First-principles data

We ran r2SCAN+rVV10 on Fr3TcO4 (Pmn21) and found that its distance to the next valence band of its spin is 0.00 eV. We ran r2SCAN+U on CuFeP2O7 (P1) and found that its distance to the next valence band of its spin is 1.05 eV.